DFT results

formula; space group; system; theory; remark; result
monoclinic ZrO2; P21/c; F on O's site next to Nb on Zr's site, in its lowest form at each charge; hybrid DFT (HSE06); "the pair may not be bound; the supercell may bias an open shell's anisotropy; its two charges lie on unlike sites or axes; not checked against measurements"; "thermodynamic transition level ε(+2/+1) relative to the valence band maximum at a hydrostatic volumetric strain of -1.5% 3.549 eV; thermodynamic transition level ε(+2/+1) relative to the valence band maximum at a hydrostatic volumetric strain of +1.5% 3.511 eV; (+2/+1) charge transition level above the VBM at -2% biaxial strain in the (001) plane 3.745 eV; (+2/+1) charge transition level above the VBM at +2% biaxial strain in the (001) plane 3.381 eV; CTL (+2/+1) referenced to the valence band edge at -1% strain, uniaxial loading along [100] 3.577 eV; CTL (+2/+1) referenced to the valence band edge at +1% strain, uniaxial loading along [100] 3.460 eV"
cubic diamond (carbon); -; Pd_C center, most stable configuration of each charge state; hybrid DFT (HSE06); the spin is unsure; "thermodynamic transition level ε(0/-1) relative to the valence band maximum at a hydrostatic volumetric strain of -1.5% 3.513 eV; thermodynamic transition level ε(0/-1) relative to the valence band maximum at a hydrostatic volumetric strain of +1.5% 3.451 eV; ε(0/-1) − E_VBM at -2% (001) biaxial strain, lowest-energy orientation 3.474 eV; ε(0/-1) − E_VBM at +2% (001) biaxial strain, lowest-energy orientation 3.267 eV; (0/-1) charge transition level above the VBM at -1% strain under uniaxial stress along [110], most favorable defect orientation 3.515 eV; (0/-1) charge transition level above the VBM at +1% strain under uniaxial stress along [110], most favorable defect orientation 3.451 eV"
4H-carborundum; -; substitutional aluminum on the silicon site next to substitutional vanadium on the silicon site, most stable configuration of each charge state; hybrid DFT (HSE06); "the pair may not be bound; not checked against measurements"; "thermodynamic transition level ε(-1/-2) relative to the valence band maximum at a hydrostatic volumetric strain of -1.5% 2.642 eV; thermodynamic transition level ε(-1/-2) relative to the valence band maximum at a hydrostatic volumetric strain of +1.5% 2.521 eV; (-1/-2) charge transition level above the VBM at -2% biaxial strain in the (001) plane 2.658 eV; (-1/-2) charge transition level above the VBM at +2% biaxial strain in the (001) plane 2.333 eV; (-1/-2) charge transition level above the VBM at -1% strain under uniaxial stress along [100], most favorable defect orientation 2.553 eV; (-1/-2) charge transition level above the VBM at +1% strain under uniaxial stress along [100], most favorable defect orientation 2.518 eV"
zinc monoxide; -; Ag_Zn center, most stable configuration of each charge state; hybrid DFT (HSE06); "a doubtful electronic state; not checked against measurements"; "thermodynamic transition level ε(+1/0) relative to the valence band maximum at a hydrostatic volumetric strain of -1.5% 0.287 eV; thermodynamic transition level ε(+1/0) relative to the valence band maximum at a hydrostatic volumetric strain of +1.5% 0.316 eV; (+1/0) charge transition level above the VBM at +2% biaxial strain in the (001) plane 0.342 eV; (+1/0) charge transition level above the VBM at -1% strain under uniaxial stress along [100], most favorable defect orientation 0.290 eV"
indium monophosphide; -; nearest-neighbor P_In–P_In pair, most stable configuration of each charge state; hybrid DFT (HSE06); -; "thermodynamic transition level ε(0/-2) relative to the valence band maximum at a hydrostatic volumetric strain of -1.5% 1.336 eV; thermodynamic transition level ε(0/-2) relative to the valence band maximum at a hydrostatic volumetric strain of +1.5% 1.249 eV; ε(0/-2) − E_VBM at -2% (001) biaxial strain, lowest-energy orientation 1.189 eV; ε(0/-2) − E_VBM at +2% (001) biaxial strain, lowest-energy orientation 1.110 eV; (0/-2) charge transition level above the VBM at -1% strain under uniaxial stress along [110], most favorable defect orientation 1.247 eV; (0/-2) charge transition level above the VBM at +1% strain under uniaxial stress along [110], most favorable defect orientation 1.266 eV"
elemental silicon; -; nearest-neighbor Al_Si–Crᵢ pair, most stable configuration of each charge state; hybrid DFT (HSE06); -; "thermodynamic transition level ε(+1/0) relative to the valence band maximum at a hydrostatic volumetric strain of -1.5% 0.290 eV; thermodynamic transition level ε(+1/0) relative to the valence band maximum at a hydrostatic volumetric strain of +1.5% 0.284 eV; ε(+1/0) − E_VBM at -2% (001) biaxial strain, lowest-energy orientation 0.280 eV; ε(+1/0) − E_VBM at +2% (001) biaxial strain, lowest-energy orientation 0.179 eV; (+1/0) charge transition level above the VBM at -1% strain under uniaxial stress along [110], most favorable defect orientation 0.247 eV; (+1/0) charge transition level above the VBM at +1% strain under uniaxial stress along [110], most favorable defect orientation 0.263 eV"
gallium monoarsenide; -; nearest-neighbor Mg_Ga–V_As pair, most stable configuration of each charge state; hybrid DFT (HSE06); -; "thermodynamic transition level ε(0/-1) relative to the valence band maximum at a hydrostatic volumetric strain of -1.5% 1.010 eV; ε(0/-1) − E_VBM at -2% (001) biaxial strain, lowest-energy orientation 0.735 eV; (0/-1) charge transition level above the VBM at -1% strain under uniaxial stress along [110], most favorable defect orientation 0.960 eV"
wurtzite beryllium monoxide; -; nearest-neighbor B_Be–Hᵢ pair, most stable configuration of each charge state; hybrid DFT (HSE06); "the pair may not be bound; not checked against measurements"; "thermodynamic transition level ε(+2/0) relative to the valence band maximum at a hydrostatic volumetric strain of -1.5% 4.523 eV; thermodynamic transition level ε(+2/0) relative to the valence band maximum at a hydrostatic volumetric strain of +1.5% 4.506 eV; (+2/0) charge transition level above the VBM at -2% biaxial strain in the (001) plane 4.546 eV; (+2/0) charge transition level above the VBM at +2% biaxial strain in the (001) plane 4.366 eV; (+2/0) charge transition level above the VBM at -1% strain under uniaxial stress along [100], most favorable defect orientation 4.506 eV; (+2/0) charge transition level above the VBM at +1% strain under uniaxial stress along [100], most favorable defect orientation 4.474 eV"
alpha-quartz SiO2; P3221; Ga on Si's site next to interstitial Li, in its lowest form at each charge; hybrid DFT (HSE06); "the supercell may bias an open shell's anisotropy; not checked against measurements"; "thermodynamic transition level ε(+1/0) relative to the valence band maximum at a hydrostatic volumetric strain of -1.5% 0.369 eV; thermodynamic transition level ε(+1/0) relative to the valence band maximum at a hydrostatic volumetric strain of +1.5% 0.348 eV; (+1/0) charge transition level above the VBM at -2% biaxial strain in the (001) plane 0.404 eV; (+1/0) charge transition level above the VBM at +2% biaxial strain in the (001) plane 0.316 eV; (+1/0) charge transition level above the VBM at -1% strain under uniaxial stress along [100], most favorable defect orientation 0.364 eV; (+1/0) charge transition level above the VBM at +1% strain under uniaxial stress along [100], most favorable defect orientation 0.341 eV"
sapphire (aluminum(III) oxide); -; nearest-neighbor N_O–Zr_Al pair, most stable configuration of each charge state; hybrid DFT (HSE06); "the supercell may bias an open shell's anisotropy; its two charges lie on unlike sites or axes; not checked against measurements"; "thermodynamic transition level ε(+1/0) relative to the valence band maximum at a hydrostatic volumetric strain of -1.5% 2.123 eV; thermodynamic transition level ε(+1/0) relative to the valence band maximum at a hydrostatic volumetric strain of +1.5% 2.135 eV; (+1/0) charge transition level above the VBM at -2% biaxial strain in the (001) plane 2.059 eV; (+1/0) charge transition level above the VBM at +2% biaxial strain in the (001) plane 2.002 eV; (+1/0) charge transition level above the VBM at -1% strain under uniaxial stress along [100], most favorable defect orientation 2.120 eV; (+1/0) charge transition level above the VBM at +1% strain under uniaxial stress along [100], most favorable defect orientation 2.119 eV"
disilicon dinitride oxide; Cmc2₁, #36; Sc_Si center, most stable configuration of each charge state; hybrid DFT (HSE06); "the supercell may bias an open shell's anisotropy; not checked against measurements"; "thermodynamic transition level ε(0/-1) relative to the valence band maximum at a hydrostatic volumetric strain of -1.5% 0.869 eV; thermodynamic transition level ε(0/-1) relative to the valence band maximum at a hydrostatic volumetric strain of +1.5% 0.801 eV; (0/-1) charge transition level above the VBM at -2% biaxial strain in the (001) plane 0.979 eV; (0/-1) charge transition level above the VBM at +2% biaxial strain in the (001) plane 0.761 eV; CTL (0/-1) referenced to the valence band edge at -1% strain, uniaxial loading along [100] 0.844 eV; CTL (0/-1) referenced to the valence band edge at +1% strain, uniaxial loading along [100] 0.818 eV"
aluminium arsenide; -; nearest-neighbor O_As–V_Al pair, most stable configuration of each charge state; hybrid DFT (HSE06); "the spin is unsure; not checked against measurements"; "thermodynamic transition level ε(0/-1) relative to the valence band maximum at a hydrostatic volumetric strain of -1.5% 0.701 eV; thermodynamic transition level ε(0/-1) relative to the valence band maximum at a hydrostatic volumetric strain of +1.5% 0.725 eV; ε(0/-1) − E_VBM at +2% (001) biaxial strain, lowest-energy orientation 0.573 eV; (0/-1) charge transition level above the VBM at -1% strain under uniaxial stress along [110], most favorable defect orientation 0.646 eV; (0/-1) charge transition level above the VBM at +1% strain under uniaxial stress along [110], most favorable defect orientation 0.699 eV"
monoclinic hafnium(IV) oxide; P2₁/c, #14; nearest-neighbor Nb_Hf–Sc_Hf pair, most stable configuration of each charge state; hybrid DFT (HSE06); "the supercell may bias an open shell's anisotropy; not checked against measurements"; "thermodynamic transition level ε(+1/0) relative to the valence band maximum at a hydrostatic volumetric strain of -1.5% 0.371 eV; thermodynamic transition level ε(+1/0) relative to the valence band maximum at a hydrostatic volumetric strain of +1.5% 0.401 eV; (+1/0) charge transition level above the VBM at -2% biaxial strain in the (001) plane 0.420 eV; (+1/0) charge transition level above the VBM at +2% biaxial strain in the (001) plane 0.403 eV; CTL (+1/0) referenced to the valence band edge at -1% strain, uniaxial loading along [100] 0.386 eV; CTL (+1/0) referenced to the valence band edge at +1% strain, uniaxial loading along [100] 0.381 eV"
gallium mononitride; -; nearest-neighbor Cd_Ga–Fe_Ga pair, most stable configuration of each charge state; hybrid DFT (HSE06); "its two charges lie on unlike sites or axes; not checked against measurements"; "thermodynamic transition level ε(0/-1) relative to the valence band maximum at a hydrostatic volumetric strain of -1.5% 0.828 eV; thermodynamic transition level ε(0/-1) relative to the valence band maximum at a hydrostatic volumetric strain of +1.5% 0.779 eV; (0/-1) charge transition level above the VBM at -2% biaxial strain in the (001) plane 0.880 eV; (0/-1) charge transition level above the VBM at +2% biaxial strain in the (001) plane 0.602 eV; (0/-1) charge transition level above the VBM at -1% strain under uniaxial stress along [100], most favorable defect orientation 0.815 eV; (0/-1) charge transition level above the VBM at +1% strain under uniaxial stress along [100], most favorable defect orientation 0.775 eV"
argutite (germanium(IV) oxide); -; Au_Ge center, most stable configuration of each charge state; hybrid DFT (HSE06); "the supercell may bias an open shell's anisotropy; not checked against measurements"; "thermodynamic transition level ε(0/-1) relative to the valence band maximum at a hydrostatic volumetric strain of -1.5% 2.754 eV; thermodynamic transition level ε(0/-1) relative to the valence band maximum at a hydrostatic volumetric strain of +1.5% 2.655 eV; (0/-1) charge transition level above the VBM at -2% biaxial strain in the (001) plane 2.688 eV; (0/-1) charge transition level above the VBM at +2% biaxial strain in the (001) plane 2.754 eV; CTL (0/-1) referenced to the valence band edge at -1% strain, uniaxial loading along [100] 2.706 eV; CTL (0/-1) referenced to the valence band edge at +1% strain, uniaxial loading along [100] 2.714 eV"